amorphous 1:1:2 indium-gallium-zinc oxide, 90 O atoms, defect-free, melt-quenched sample 8 by r²SCAN (remark: not checked against measurements; a learned potential made the glass) -> standard deviation of the initial-state O 1s core-level shift across atoms 0.35 eV, minimum minus mean O 1s binding energy in the initial-state approximation -0.94 eV, highest O 1s binding energy shift from the atoms' average in the initial-state approximation 0.78 eV